Within PBEsol, the (11-20) surface of NiAgCu4 [P-3m1] (7.8 Å film) is found to have a net magnetization of 0.05 μ_B/atom.
MnCu3N [Pm-3m] was studied in r²SCAN, where its net magnetization equals 0.89 μ_B/atom.
monoclinic CaMnCl4 [P2/m, #10] was studied in PBEsol+SOC, where its net magnetization equals 0.83 μ_B/atom.
monoclinic Ti2VSe6 [C2/m, #12] was studied in HSE06+D3(BJ), where its net magnetization equals 0.18 μ_B/atom.